Compound & Space group & Theory & net spin moment [μB/atom] \\
\hline
monoclinic CoNi$_2$Cu$_2$O$_5$ & C2/m & r2SCAN+U & 0.00 \\